- NaOsF<sub>6</sub> (R-3, no. 148): AM05 total magnetic moment per atom 0.4 μB/atom
- LiLu<sub>2</sub>RuO<sub>6</sub> (P2<sub>1</sub>/c, no. 14), at the lattice parameters of LiLa<sub>2</sub>RuO<sub>6</sub>: SOGGA total magnetic moment per atom 0.3 μB/atom
- Au<sub>2</sub>CrO<sub>2</sub> (P-3m1, no. 164), biaxial ε<sub>∥</sub> = +0.5%, (0001) plane: HISS (remark: doubtful: the k-mesh, or the interpolation on it, may be too coarse) total magnetic moment per atom 0.6 μB/atom
- InFeB<sub>2</sub>O<sub>6</sub> (R-3, no. 148), +2% axial strain in the [11-20] direction: r2SCAN (remark: not the ground state) total magnetic moment per atom 0.5 μB/atom